Calculated properties

Task: estimate the rev-vdW-DF2 result for *Hf(NH₃)I → *Hf(NH₃) + *I on the Hf/N-terminated HfN(100) facet.
Answer: r(Hf···I) of the scissile bond in the transition structure 3.89 angstrom, rigid-slab imaginary frequency at the first-order saddle point, given as a positive number 15 cm^-1, net Bader charge on the adsorbate in the activated complex -0.18 e and ZPVE correction to the forward barrier height 0.00 eV